First-principles data

| Formula | Symmetry | System | Functional | Remark | Result |
|---|---|---|---|---|---|
| the reactant complex of the gas-phase protolysis Mo(NH2)2Cl3 + NH3 → Mo(NH2)3Cl2 + HCl | - | doublet | r²SCAN-D4//ωB97X-D3(BJ) | not checked against measurements | enthalpy at 298 K with respect to the infinitely separated reactants -81.4 kJ mol⁻¹ |
| ZrO2(-111) (monoclinic), bare then modified, O ⟶ 2 Cl at 3.0 nm⁻² | - | recoil ejection of Zr from the surface, kick along the outward normal to Zr, 4 Zr-O and 2 Zr-Cl bonds to the surface, 2.35 Å below the highest atom, 1.33 nm² cell at 0 K, one trajectory at 20.5 eV recoil | r²SCAN molecular dynamics | may be off, as the trajectory didn't conserve energy well | potential energy change ΔV at 8.25 fs along the trajectory 2.03 eV; potential energy change ΔV at 17.34 fs along the trajectory 5.10 eV; potential energy change ΔV at 25.81 fs along the trajectory 6.29 eV; potential energy change ΔV at 37.09 fs along the trajectory 7.58 eV; potential energy change ΔV at 51.83 fs along the trajectory 9.08 eV; potential energy change ΔV at 69.99 fs along the trajectory 11.52 eV |
| Mg diffusion along the Σ19 (331)[1-10] symmetric tilt grain boundary in fcc Al | - | - | RPBE | the same calculation in r2SCAN missed its lab check; may depend on the cell's width | Mg interstitial(cy) migration barrier along [1-10] 0.77 eV; Mg interstitial(cy) migration barrier along [11-6] 0.98 eV |
| amorphous indium gallium oxide with an atomic In:Ga ratio of 3:1 | - | O atom (bonded to 1 In and 2 Ga at 1.83 to 2.21 Å), no defects, quench #6 | DFT-r2SCAN | such values missed their lab check; a learned potential made the glass | nuclear quadrupole coupling constant C_Q of ¹⁷O 5.92 MHz; quadrupole asymmetry parameter η 0.44 |
| HfZrO4 | Pc | Ta on Hf's site next to interstitial H, net spin 1 μB at charge +1 and 0 μB at charge 0, in a metastable form at charge +1 | DFT-r2SCAN | one charge is never the lowest (negative U); one vibration describes it poorly; such values missed their lab check | Huang–Rhys factor in charge state +1, starting from the geometry of charge state 0 24; effective phonon energy ħΩ in charge state +1, along the +1/0 configuration coordinate 85 meV; effective phonon energy ħΩ in charge state 0, along the +1/0 configuration coordinate 58 meV |
| ZnO (space group P63mc) with 1.39% V occupancy of the Zn sites (5.9×10²⁰ V atoms per cm³) | - | periodic impurity array (q = 0), undoped r2SCAN latt. params., site sym. 3m | DFT-r2SCAN | not checked against measurements | mean NN distance d_NN of V 1.916 angstrom; shortest nearest-neighbour bond length at the vanadium atom 1.912 angstrom; largest distance from V to a nearest neighbor 1.930 angstrom; off-centre displacement of vanadium 0.04 angstrom; mag. moment/dopant 2.03 μ_B; ⟨d_NN⟩ of the replaced atom in the pure host 1.973 angstrom |
| *CH3C(CH3)CH3 → *CH3C(CH2)CH3 + *H on the Hf/N-terminated HfN(100) facet | - | - | harmonic transition-state theory on r²SCAN+rVV10//rev-vdW-DF2 | the same calculation in rev-vdW-DF2 missed its lab check on barriers | log10 k_f(200 °C) in s⁻¹ -1.3; log10 k_f(300 °C) in s⁻¹ 1.3; log10 k_f(400 °C) in s⁻¹ 3.1; log10(k_rev/s⁻¹) at 300 °C, per site at unit coverages 0.0 |
| ZrSiO4 (zirconium(IV) silicate) | I41/amd, no. 141 | V_Si, total magnetization (μB): 0 for q = -2, 1 for q = -3, metastable minimum for q = -2 | HISS | one charge is never the lowest (negative U); a lower electronic state was found; one vibration describes it poorly; such values missed their lab check | Huang–Rhys factor in charge state -2, starting from the geometry of charge state -3 59; effective phonon energy ħΩ in charge state -2, along the -2/-3 configuration coordinate 50 meV; Huang–Rhys factor in charge state -3, starting from the geometry of charge state -2 130; effective phonon energy ħΩ in charge state -3, along the -2/-3 configuration coordinate 37 meV |
| the reaction Ti(CH3C(CH3)O)* → Ti* + CH3C(CH3)O* on Si/Ti-terminated C54-TiSi2(131) (axes a < b < c) | - | - | harmonic transition-state theory on r²SCAN+rVV10//rev-vdW-DF2 | the same calculation in rev-vdW-DF2 missed its lab check on barriers | log10 k_f(200 °C) in s⁻¹ -3.6; log10 k_f(300 °C) in s⁻¹ -0.8; log10 k_f(400 °C) in s⁻¹ 1.2; log10(k_rev/s⁻¹) at 300 °C, per site at unit coverages 7.0 |
| polar o-Hf0.5Zr0.5O2 co-doped on the cation sublattice with Al (6.25%) and Ta (6.25%) | - | Hf14Zr14Al2Ta2O64 SQS (one configuration), (001) film strained biaxially by 0%, collective polarization reversal, anions crossing the cation planes, Pbcm-mediated | DFT-PBEsol | the same calculation in r2SCAN+rVV10 missed its lab check; real films switch at far lower fields | intrinsic coercive field from the maximum slope of the switching path, forward 15.4 MV/cm; theoretical intrinsic coercivity from the steepest slope of the polarization-reversal path, backward 15.8 MV/cm |
| GaN (gallium mononitride) | - | Mn_Ga-Al_Ga pair, charge +1, spin 3/2, about C1 symmetry, nucleus: Ga with 4 N at 1.93 to 2.00 Å, 3.19 Å from the atom with the most spin | r²SCAN on HSE06 geometries | the isotropic part lacks core polarization; in a test radical the isotropic part was over 25% off the all-electron value | isotropic hyperfine parameter a(⁶⁹Ga) 26.7 MHz; b(⁶⁹Ga) (axial hf term, A∥ = a + 2b) 1.72 MHz |
| Ge3N4 (trigermanium tetranitride) | P63/m, no. 176 | structure type β-Si3N4, tensile axis ∥ [10-10], other σ_ij = 0 | DFT-r2SCAN | - | E_strain at tensile strain ε = 15% 194.5 meV atom⁻¹; E_strain at tensile strain ε = 17.5% 259.6 meV atom⁻¹; E_strain at tensile strain ε = 20% 330.5 meV atom⁻¹; E_strain at tensile strain ε = 22.5% 404.7 meV atom⁻¹ |
| β-Si3N4(0001) with NH2 and NH coverages of 6.0 and 6.0 nm⁻² | - | etch step (*N)2(*NH)SiCl + HCl(g) → (*N)(*NH)SiCl2 + *NH (HCl breaking the Si-N back bond (to *N)), simulation cell of 1.50 nm² | HSE06-D3(BJ)//r²SCAN+rVV10 | - | computed gap between the highest occupied and lowest unoccupied levels of the thin slab before reaction, including surface states 4.36 eV; E_HOMO − E_vac of the slab before reaction -5.13 eV; vacuum-referenced lowest unoccupied eigenvalue of the slab prior to the step -0.77 eV; computed E_gap (thin slab, incl. surface states, products adsorbed) 4.58 eV |
| CoAl (cobalt monoaluminide) | Pm-3m, no. 221 | Br_i, lowest-energy site, Br coordinated by 4 Co and 2 Al, relative to gas-phase Br2 | DFT-r2SCAN | not checked against measurements; run without spin, though r2SCAN would give the crystal moments; the small cell strains the interstitial, raising its energy | energy of solution ΔE_sol (ZPE not included) 10.53 eV; ZPE-corrected solution energy 10.57 eV |
| zinc-blende boron monoarsenide | - | Sb_i, lowest-energy state along the hop path | DFT-HSE06 | not checked against measurements | relaxation volume in charge state +1 with the Fermi level at the valence band maximum 38.9 Å3; relaxation volume for q = +1, E_F at the CBM 37.8 Å3 |
| monoclinic hafnium dioxide | P21/c, no. 14 | Ta_Hf-N_O pair, charge -1, spin 1/2, on the O site with 4 Hf at a mean 2.20 Å, about C1 symmetry, nucleus: O with 2 Hf at 2.01 to 2.14 Å and 1 Ta at 2.05 Å, 2.05 Å from the atom with the most spin | r²SCAN on HSE06 geometries | - | ¹⁷O C_Q -1.61 MHz; ∫(ρ↑ − ρ↓) dV over the atom's Voronoi cell 0.044 electrons |
| gaseous Pt(acac)2 | - | name: bis(acetylacetonato)platinum | G0W0@ωB97X-D3(BJ)//ωB97X-D3(BJ) | not checked against measurements | binding energy of occupied level 25, counted from the highest, with levels of like energy grouped 18.5 eV; binding energy of occupied level 26, counted from the highest, with levels of like energy grouped 19.3 eV; binding energy of occupied level 27, counted from the highest, with levels of like energy grouped 22.6 eV; binding energy of occupied level 28, counted from the highest, with levels of like energy grouped 23.9 eV; binding energy of occupied level 29, counted from the highest, with levels of like energy grouped 24.6 eV; binding energy of occupied level 30, counted from the highest, with levels of like energy grouped 31.6 eV |
| amorphous HfO2 on an amorphous In2O3 substrate | - | O atom (bonded to 3 In at 2.08 to 2.19 Å; 3.0 Å from the defect's centre; 3.1 Å into the amorphous In2O3 from the interface) at an In vacancy with added 3 H (charge +2; 3.5 Å into the amorphous In2O3 from the interface) in a stack | HSE06 ΔSCF | atoms' shifts narrowly missed their lab check; one small model of the interface; includes a wider rearrangement of the stack | O 1s XPS peak shift toward higher binding energy from the average position inside the amorphous In2O3 before the defect is introduced -0.56 eV |
| H-passivated Ge(111), one H per top Ge, with 14.4 nm⁻² O added by adsorption | - | reaction O(g) → O(surface), surface area of 1.25 nm² per cell | RPBE//r²SCAN+rVV10 | r2SCAN+rVV10 missed its lab check on metals; a rebuilt layer, which a real surface needn't reach | mean ΔE_rxn from zero up to this coverage -5.03 eV |
| amorphous gallium zinc oxide with an atomic Ga:Zn ratio of 2:1 | - | O atom (bonded to 2 Ga and 1 Zn; 3.91 Å from the defect) at interstitial H (charge +1; as a hydroxyl; nearest metals Zn at 2.3 Å, Ga at 2.4 Å, Zn at 2.8 Å, Ga at 3.0 Å and Ga at 3.1 Å) | DFT-r2SCAN | such values missed their lab check; a learned potential made the glass | nuclear quadrupole coupling constant C_Q of ¹⁷O 5.23 MHz; quadrupole asymmetry parameter η 0.08 |
| Si3H8 adsorbed on Si-terminated IrSi(011) (axes b < a < c) precovered with 7.6 Si per nm² | - | in-plane cell area 1.57 nm² | rev-vdW-DF2 | - | net atoms-in-molecules (AIM) charge of the adsorbate -0.06 e; adsorption-induced work function change -0.01 eV; upper end of the adsorbate's harmonic vibrational spectrum 2143 cm-1 |
| interstitial fluorine in amorphous indium gallium zinc oxide (In:Ga:Zn = 5:1:6) | - | averaged over sites | DFT-r2SCAN | a learned potential made the glass; not checked against measurements; a lower hop is often missed; one hop doesn't show how mobile it is | lowest single-jump migration energy of F (charge -1) 0.90 eV |
| hydroxylated α-Al2O3(0001), with 15.3 bridging OH per nm² | - | Cl atom (bonded to W; accepting 2 H bonds from O; one of 3 alike) of intact adsorbed WOCl4, coverage 0.73 per nm² | HSE06 ΔSCF on r²SCAN+rVV10 geometries | not checked against measurements; a bond of the surface opens; less sure, as electrons probably drifted into a level that the hole pulls down | chemical shift ΔE_b of the chlorine 2p3/2 binding energy relative to chlorine bonded to tungsten in WOCl4 vapour -2.60 eV |
| Pd2Al3 | P-3m1, no. 164 | isolated 0.42 nm thick (11-20) slab, 2-atomic-layer-thick film | DFT-r2SCAN | - | relaxed d_1,2 (top layer = 1) 1.989 angstrom |